Q: What does DFT (PBEsol) give for In2S2SnTe3 (space group P1, #1) (remark: doubtful)?
A: The electron effective mass is 0.18 m_0.

Task: estimate the PET-MAD-S 1.6 (machine-learned potential) result for Br2FrK (space group R-3m, #166).
Answer: volume 43.8 A^3/atom

Task: estimate the WC result for Ga3PSb2 (space group I-4m2, #119) (at 0.5 GPa) (remark: doubtful: the gap is so narrow that the bands may be crossed or inverted).
Answer: calculated E_g 0.14 eV

Task: estimate the Hartree-Fock result for CdZn2In2O6 (space group R3m) (at 10 GPa).
Answer: volume 12.8 A^3/atom